DFT results

the Cu adatom on Al/Cu-terminated D513 Cu2Al3(10-10), ideal cut, lowest-energy termination
functional: r2SCAN
remark: this method missed its lab check on pure metals' adatoms; its lowest form is Cu on Al's site plus Al adatom; a lower form of the defect may exist; this ideal face wouldn't be stable in equilibrium
barrier height for migration along the [010] direction: 0.93 eV
ΔE_f + ΔE_m for diffusive transport along [010], stoichiometric crystal at 300 °C: 1.33 eV
E_TS − E(lowest metastable state) on the migration path along [010]: 0.55 eV
activation energy for migration across [010]: 0.77 eV
Arrhenius activation energy for diffusion (formation + migration) at right angles to [010], stoichiometric material at 300 °C: 1.17 eV
migration energy barrier E_m across [010] with respect to the path's lowest metastable configuration: 0.39 eV

aluminum nitride, vacancy-mediated gallium diffusion on the aluminum sublattice, path: the lowest for long-range travel within one plane, charge -3
functional: r2SCAN
remark: not checked against measurements
migration energy barrier: 2.21 eV